We ran PET-OMAD-S (machine-learned potential) on TiTa2W3 [P2/m] and found that its wavenumber of the lowest-lying optical phonon at the Brillouin zone centre (negative if imaginary) is 79.28 cm⁻¹. When Sb2SSeTe [R3m] is calculated with PBE+D3(BJ), the wavenumber of the lowest-lying optical phonon at the Brillouin zone centre (negative if imaginary) is 57.44 cm⁻¹. We ran PBEsol on orthorhombic MoWNbSi6 [Fmm2, orthorhombic] and found that its wavenumber of the lowest-lying optical phonon at the Brillouin zone centre (negative if imaginary) is 144.0 cm⁻¹. We ran PBE on ScInN2 [Pmmn] and found that its wavenumber of the lowest-lying optical phonon at the Brillouin zone centre (negative if imaginary) is 109.0 cm⁻¹.